Calculated properties

formula; system; theory; remark; net areal density of Si atoms added per cycle at 300 °C [atoms/nm²]; net areal density of Ti atoms added per cycle at 300 °C [atoms/nm²]
thermal ALD of Ti5Si3 on Si/Ti-terminated Ti5Si3(0001) from TiCpCl3, then SiHCl3, then H2; doses: 10 Pa for 2 s then 100 Pa for 10 s then 100 Pa for 10 s, with 5 s purges; a mean-field microkinetic model on r2SCAN+rVV10//rev-vdW-DF2 (worse than guessing on published processes); "this model missed its lab check; the model has no sink for the precursor's carbon, so any that stays limits growth; some by-products' volatility is assumed; no growth of Ti5Si3, with solid TiC favoured; that may be false, as this functional puts deposition too far uphill"; -0.038; -0.061